an O vacancy with added F near the interface of Al2O3 on Si(001) (0.2 Å into the amorphous Al2O3 from interface 1, the upper (001) face of Si against Al2O3) was studied in r2SCAN (remark: one site in one model; not checked against measurements), where its binding energy (positive if bound) relative to interstitial F 7.1 Å into the amorphous Al2O3 (Fermi level at the VBM of Si) equals 0.41 eV, its binding energy (positive if bound) relative to interstitial F 7.1 Å into the amorphous Al2O3 (Fermi level at mid-gap of Si) equals -0.35 eV and its binding energy (positive if bound) relative to interstitial F 7.1 Å into the amorphous Al2O3 (Fermi level at the CBM of Si) equals -0.63 eV.